Computed values

## Mg₂Si (Fm3̄m, cubic)
HSEsol results
calculated electronic band gap: 0.53 eV
observed: band gap = 0.8 eV (approximate value)

## ordered Mg₀.₇₅Zn₀.₂₅Se₀.₇₅S₀.₂₅ (Cm, monoclinic)
DFT (PBE) results
calculated electronic band gap: 2.11 eV

## SbAsI₆ (R3, rhombohedral)
GW (G₀W₀@PBEsol) results
calculated electronic band gap: 2.66 eV

## SiGe₅C₆ (P31m, trigonal)
r2SCAN meta-GGA results
calculated electronic band gap: 0.83 eV